With LAK on r2SCAN geometries, we obtain for an O atom (bonded to 1 In, 1 Ga and 2 Zn at 1.89 to 2.08 Å) in amorphous phase of InGaZnO4 (3 K/ps quench) (defect-free, quenched sample 5) (remark: such values missed their lab check; a learned potential made the glass) a quadrupole coupling C_Q of ¹⁷O of 3.38 MHz.